Simulation summary

According to r²SCAN, Au5CdSi (Cm, No. 8) has a net spin moment of 0.00 μB per atom.
According to r2SCAN+rVV10, AgBi4Te2 (P3m1) has an E_f of -0.07 eV atom⁻¹.
According to r2SCANh, CuTaO3 (R-3c) has an atomic volume of 10.9 Å³/atom.
According to r²SCAN, Tc5Si3 (P4/mmm, No. 123) has a relative spread of the superconducting gap over the Fermi surface (r2SCAN, with any SOC correction) of 169 %, a defect-free London length λL calculated with r2SCAN, including the spin-orbit correction if any of 46 nm, a clean-limit coherence length (r2SCAN, with any SOC correction) of 286 nm, a r2SCAN λ⟨ω²⟩ with spin-orbit correction where applied of 340 meV² and a logarithmic average phonon frequency ω_log in r2SCAN, including any spin-orbit correction of 22.3 meV.
According to PBE0, SrAl2O(BO3)2 (R32) has a calculated Eg of 7.15 eV.
According to Boltzmann equation in PET-MAD, on a structure that the potential relaxed and DFT didn't, CuZnF4 (C2/m, No. 12) (temperature: 300) has a relative coherence contribution to the lattice thermal conductivity at room temperature (BTE, machine-learned potential) of 7.60 %, a 4-phonon scattering normalised by total scattering for heat-transporting modes at room temperature (phonon Boltzmann equation, MLFF) of 10.2 %, a κ-weighted median phonon MFP (MLIP, BTE, 300 K) of 10.0 nm, a MLIP lattice thermal conductivity in the a direction at room temperature from the phonon BTE of 4.75 W/m-K, a MLIP-based phonon thermal conductivity in the b direction at room temperature from Boltzmann transport theory of 6.02 W/m-K and a c-axis lattice thermal conductivity at room temperature from the Boltzmann transport equation with a machine-learned potential of 5.92 W/m-K.
According to r2SCAN, of the electrons alone, at long wavelengths, KBa2SiO4F (I4/mcm, No. 140) has a n_max − n_min of 0.026 and an index of refraction of 1.722.
At the r²SCAN level, GaB4N5 (I-4m2, No. 119) shows a theoretical density of 4.46 g/cm³, a formation energy with respect to competing phases of 259 meV atom⁻¹ and a cohesive energy of 6.13 eV atom⁻¹.
According to r²SCAN, CaYC4 (I41/amd, No. 141) has a net spin moment of 0.00 μB per atom.
At the r2SCANh level, CaGa2O4 (Pna21) shows a high-frequency dielectric constant of 3.16, a frequency of the softest optical mode at the Brillouin-zone center of 58 cm-1 and a highest zone-centre vibrational frequency including the LO shift of 808 cm-1.
According to HSE, HgBeTe2 (Pna21, No. 33) (carriers: both) has a p-type Fermi surface complexity factor calculated with the HSE06 hybrid functional of 0.9, an assured hole complexity factor calculated with the HSE06 hybrid functional of 0.9, a minimum vertical separation between the two highest valence bands near the VBM (HSE06) of 0.07 eV and an averaged effective mass of the heavier carrier type with the HSE06 hybrid functional of 0.43 m0.
At the r2SCAN+U level, Mg2MnF6 (P42/mnm) shows an atomic volume of 11.6 Å³/atom.
According to r2SCAN+rVV10, CsW(O2)F5 (Cm) has an atomic volume of 16.5 Å³/atom.
At the Boltzmann equation in r2SCAN+rVV10 level, ZnGaSnAs3 (C2221, No. 20) (temperature: 300) shows an average lattice thermal conductivity at room temperature (r2SCAN+rVV10) of 18.9 W/m-K, a minimum over directions of the lattice thermal conductivity κl at room temperature from r2SCAN Boltzmann transport of 16.62 W/m-K, a max-to-min anisotropy ratio of the phonon thermal conductivity at room temperature from r²SCAN BTE calculations of 1.24, a r2SCAN BTE mode-averaged phonon linewidth normalized by frequency at room temperature of 0.90 % and a r2SCAN BTE coherent share of κ_lat at room temperature of 1.00 %.
According to r2SCAN, from the Fermi surface, Ba5Rh2Pd2Ge4H5F (I-4m2, No. 119) has a ⟨ħω_p⟩ of 2.62 eV.
According to HSE, SrLa2O4 (Pnma, No. 62) has a calculated lowest direct bandgap of 4.75 eV and a calculated band gap in the presence of spin-orbit coupling of 4.66 eV.
According to r²SCAN, Cs6O (Fd-3m, No. 227) (wavelength: 633, thickness: 10) has an a* (CIE 1976 L*a*b*) of 22, a b* value of 28, a CIELAB chroma C*ab of 35, a flat-surface solar absorptance of 55 %, a visible light transmission (VLT) at 10 nm film thickness of 94 % and a spectral bandwidth of optical hyperbolicity of 0.00 eV.
At the r²SCAN level, CrCoGa2 (P21/c, No. 14) shows an E_f of -0.07 eV atom⁻¹.
At the r2SCAN+rVV10 level, a (310) slab of Zn2Sn2As3P (C2, No. 5) shows a γ_surf of 0.91 J/m².
According to HSE, K2AuAsS4 (P21/m, No. 11) (remark: or more) has a largest principal hole effective mass (HSE06) of 50 m0.
At the r²SCAN level, V3MoN4 (P-4m2, No. 115) shows an E_f of -0.97 eV atom⁻¹.
According to r²SCAN, PdGaAs (F-43m, No. 216) has an E_f of -0.30 eV atom⁻¹.
At the HSE06+D3 level, LuScO3 (R-3, No. 148) shows an E_f of -3.75 eV atom⁻¹.
According to r2SCAN+rVV10, GaAlSb2 (I-42d, No. 122) has an atomic volume of 28.8 Å³/atom.
According to r²SCAN, Rb2YF5 (Pnma, No. 62) has a net spin moment of 0.00 μB per atom.
At the r²SCAN level, a (103) slab of DyCo2B2 (I4/mmm, No. 139) (spin polarization neglected) shows a vacuum work function of 3.94 eV.
At the r2SCAN+rVV10 level, Pd5Zn5Sb (P3m1, No. 156) shows an E_f of -0.51 eV atom⁻¹.
According to r²SCAN, HgZn2Sb3 (P21/c, No. 14) has a net spin moment of 0.00 μB per atom.
According to r2SCAN+rVV10, a (001) slab of Ta2W3Ge2Si8 (C2, No. 5) has a γ_surf of 2.06 J/m².
According to r²SCAN, a (100) slab of InGa2AlBi2Sb2 (Pmm2, No. 25) has a γ_surf of 0.47 J/m².
According to r²SCAN, ZrRuRhAl (P63mc, No. 186) has an atomic volume of 16.4 Å³/atom.
According to r²SCAN, CsHgSb (Pbca) has a rigidity modulus of 10 GPa and a Young's modulus of elasticity of 24 GPa.